{"compound": "orthorhombic SrCa2Cr2O7", "space_group": "#63", "method": "PBE+U", "volume [Å³/atom]": 12}